TlAgMgCdSe$_{4}$ (P$\bar{4}$2c)
functional: DFT-r2SCAN
mass per unit volume: 5.60 g/cm^3
energy relative to competing phases: 17 meV/atom
cohesive energy (E$_{coh}$): 2.90 eV/atom

Sc2Ti19Al39 (Pmmm)
functional: DFT-r2SCAN
mass per unit volume: 3.55 g/cm^3
energy relative to competing phases: 29 meV/atom
cohesive energy (E$_{coh}$): 4.40 eV/atom
DOS at the Fermi level: 0.39 per eV per atom